Calculated properties

When ScRh$_{3}$C (Pm$\bar{3}$m) is calculated with r2SCAN, the magnetic moment per atom is 0.00 μB per atom.
When SnS (dopant: Tl, doping density: 10^20.4/cm³, growth: 700 °C at anion share 1) is calculated with VASP (PBEsol with hybrid band edges) (remark: in holes, at the solubility limit), the log10 of the doping limit per cubic centimeter is 20.68.